Simulation summary

DFT (r2SCAN) run on Cr2NiS4(001) surface (C2/m, monoclinic), 10.3 Å thick (remark: doubtful) finished: DOS near EF (about ±0.2 eV) = 0.291 states/eV per atom, electron spin polarization in an energy window around EF = 98.31 %, largest on-site spin moment = 2.790 μB
LDA (VWN) run on CaPdIn2, (001) film, about 8 Å thick, with Sn for the outermost In finished: DOS near EF (about ±0.2 eV) = 0.755 states/eV per atom
optPBE-vdW run on MgScPd4Ga2 (R-3m) finished: DOS near EF (about ±0.2 eV) = 0.415 states/eV per atom
r2SCAN+D3(BJ) run on CaRh2GeP (I4mm), (100) surface, 4.0 Å film finished: DOS near EF (about ±0.2 eV) = 0.532 states/eV per atom
r2SCAN+D3(BJ)-ATM run on Zn2AgY3(101) surface (P4/mmm, tetragonal), 13.4 Å thick finished: DOS near EF (about ±0.2 eV) = 0.831 states/eV per atom
DFT (PBEsol) run on BaMgAu2Zn, (100) film, about 9 Å thick, with Pd for the outermost Au finished: DOS near EF (about ±0.2 eV) = 0.475 states/eV per atom
DFT (r2SCAN) run on layered MoLiO2(10-10) surface (R-3m, rhombohedral), 4.8 Å thick finished: DOS near EF (about ±0.2 eV) = 0.235 states/eV per atom
WC run on GaAu2Te3(010) surface (Cc, monoclinic), 19.7 Å thick finished: DOS near EF (about ±0.2 eV) = 0.468 states/eV per atom
r2SCAN+D3(BJ) run on Al2ZnW(100) surface (I-4m2, tetragonal), 3.7 Å thick finished: DOS near EF (about ±0.2 eV) = 0.541 states/eV per atom
DFT (r2SCAN) run on SnCuSb2 (I-42d, tetragonal) finished: DOS near EF (about ±0.2 eV) = 0.510 states/eV per atom
DFT (r2SCAN) run on Mo5Nb2Ta(100) surface (I4/mmm, tetragonal), 11.2 Å thick finished: DOS near EF (about ±0.2 eV) = 0.709 states/eV per atom
HSE03 run on FeLa3C3(100) surface (Cmcm, orthorhombic), 8.6 Å thick finished: DOS near EF (about ±0.2 eV) = 0.336 states/eV per atom, electron spin polarization in an energy window around EF = 57.87 %, largest on-site spin moment = 1.833 μB
DFT-LDA run on SnNiSc(100) surface (Pnma, orthorhombic), 9.9 Å thick finished: DOS near EF (about ±0.2 eV) = 0.573 states/eV per atom
DFT (PBEsol) run on Al2CeGe2(11-20) surface (P-3m1, trigonal), 8.5 Å thick finished: DOS near EF (about ±0.2 eV) = 1.834 states/eV per atom, largest on-site spin moment = 0.887 μB
DFT (r2SCAN) run on PtTa8(100) surface (I4/mmm, tetragonal), 19.2 Å thick finished: DOS near EF (about ±0.2 eV) = 0.821 states/eV per atom
DFT (r2SCAN) run on Pt2RhGe4(010) surface (C2/m, monoclinic), 5.0 Å thick finished: DOS near EF (about ±0.2 eV) = 0.436 states/eV per atom
DFT (r2SCAN) run on TiCrC (R3m), (11-20) surface, 8.9 Å film finished: DOS near EF (about ±0.2 eV) = 0.627 states/eV per atom
TM run on MnNb5 (P4/mmm, tetragonal) finished: DOS near EF (about ±0.2 eV) = 0.969 states/eV per atom
DFT-LDA run on Rh2Ta(010) surface (Cmmm, orthorhombic), 11.9 Å thick finished: DOS near EF (about ±0.2 eV) = 0.591 states/eV per atom
optB88-vdW run on Bi2In2Au3(110) surface (C2/m, monoclinic), 8.1 Å thick finished: DOS near EF (about ±0.2 eV) = 0.489 states/eV per atom
DFT (r2SCAN) run on Sn2IrEu(001) surface (Cmcm, orthorhombic), 11.2 Å thick finished: DOS near EF (about ±0.2 eV) = 0.898 states/eV per atom, electron spin polarization in an energy window around EF = 44.67 %, largest on-site spin moment = 6.857 μB
DFT (PBEsol) run on Pd2P (Fm-3m), (111) surface, 9.8 Å film finished: DOS near EF (about ±0.2 eV) = 0.583 states/eV per atom
DFT (r2SCAN) run on Zr2VN3 (Immm) finished: DOS near EF (about ±0.2 eV) = 0.342 states/eV per atom, electron spin polarization in an energy window around EF = 30.31 %, largest on-site spin moment = 1.940 μB
DFT (r2SCAN) run on Al4N2PAs (P3m1, trigonal) finished: DOS near EF (about ±0.2 eV) = 0.031 states/eV per atom